Relaxed structures from a DFT study of the aqueous cleavage of the Si-O bond of SiF3-OSiH3 (a cluster model of SiO2) by water (helped by H3PO4); 3 further explicit waters

They can include metastable forms and fragments. Learned potentials proposed many of the starting structures.

An intermediate (3 F, 14 H, 9 O, 1 P and 2 Si atoms, singlet), relaxed in B3LYP-D4 in a continuum of water:
29
pbc="F F F"
F 0.49 -1.361 2.523
Si 1.588 -0.188 2.201
F 1.961 0.913 3.364
F 2.805 -1.195 2.789
O 0.253 0.86 1.677
Si -0.154 2.41 2.099
O 1.669 1.802 -1.166
O -2.692 -0.22 -1.944
P -1.264 -0.162 -1.372
O -1.292 -0.388 0.155
O -0.781 1.27 -1.717
O -0.41 -1.245 -2.059
O 1.661 -2.158 -1.011
O 2.317 -0.145 0.709
O -4.006 -2.382 -1.796
H -0.549 2.498 3.524
H 0.973 3.339 1.841
H -1.307 2.788 1.248
H 2.247 1.693 -1.94
H 1.822 2.71 -0.855
H -3.208 -1.116 -1.88
H -0.647 0.156 0.781
H 0.192 1.502 -1.505
H 0.454 -1.63 -1.581
H 1.478 -2.97 -0.512
H 1.983 -1.499 -0.345
H 2.005 0.553 0.092
H -3.924 -2.778 -0.913
H -3.662 -3.055 -2.406

The products' complex (3 F, 14 H, 9 O, 1 P and 2 Si atoms, singlet), relaxed in B3LYP-D4 in a continuum of water:
29
pbc="F F F"
F -1.159 -0.175 3.469
Si -1.15 -1.303 2.351
F 0.37 -1.669 2.083
F -1.805 -2.581 3.031
O 0.362 1.383 1.211
Si -0.043 2.73 2.089
O 2.493 1.631 -2.3
O -1.211 -1.404 -2.682
P -0.271 -0.419 -1.932
O -0.978 0.408 -0.89
O 0.347 0.443 -3.075
O 0.858 -1.308 -1.293
O -2.814 -2.661 -1.104
O -1.985 -0.947 1.049
O 2.502 0.2 0.079
H -1.506 2.775 2.333
H 0.692 2.63 3.369
H 0.361 3.969 1.377
H 2.674 1.175 -1.444
H 3.259 1.439 -2.864
H -1.854 -1.933 -2.081
H -0.13 1.166 0.379
H 1.21 0.941 -2.817
H 1.529 -0.808 -0.723
H -2.565 -3.591 -0.985
H -2.643 -2.235 -0.239
H -1.622 -0.371 0.294
H 3.209 -0.157 0.637
H 1.87 0.673 0.676
